DFT results

crystal	space group	theory	remark	ΔE$_{f}$ [eV/atom]
ZnAl$_{2}$SiN$_{4}$	I-42m, #121	PET-MAD-S 1.6 (machine-learned potential)	-	-1.33
In$_{7}$P$_{4}$As$_{3}$	R3m, #160	MACE-MPA-0 (machine-learned potential)	-	-0.23
Rb3MnFe2F9	P4/mmm	PBE+U	-	-2.87
Ti3MoRh2	P-3m1	BEEF-vdW	doubtful: it includes the strain energy of another functional's geometry	-0.62